First-principles data

Al(Hf) substitutional point defect at the 180° domain wall with (100) wall plane in FE orthorhombic Pca2_1 Hf0.5Zr0.5O2, wall preserving the tetragonal pattern and polar-layer registry, alternating cation layers stacked along c, defect of charge -1 at (0, 0, 0) in the nonpolar parent cell, one per 51 Å² of wall, oxygen shifting only within its metal tetrahedron as the wall advances; r2SCAN+rVV10 (remark: not checked against measurements; depends on the cell's width); domain-wall motion barrier without the defect, for the same wall area 0.281 eV
Ga in place of Zn at the 180° domain wall on (10-10) in wurtzite ZnO, the zigzag inversion boundary IDB*, charge +1, one defect per 101 Å² of wall, wall moving held flat; r2SCAN on r2SCAN+rVV10 geometries (remark: not checked against measurements); domain-wall motion barrier without the defect, for the same wall area 1.477 eV